First-principles data

formula	symmetry	functional	largest lasting moment of a d shell in the paramagnet [μB]	largest instantaneous moment of a d shell [μB]	mass enhancement of the quasiparticles
Ti2TaSn	P4/mmm	PBEsol+DMFT	0.114	1.639	1.120